## N_i point defect near the SiO₂-on-Si₃N₄ interface, d = 1.7 Å from interface 1 into a-SiO₂, bonding: 3 Si (q = +1), 2 Si (q = -3)
HISS results
remark: one site in one model; includes a wider rearrangement of the stack; the defect moves or rebonds away from this site; not converged with the cell's size; the same calculation in HSE06 missed its lab check
transition level above valence band of amorphous Si3N4 (+1/0): 0.22 eV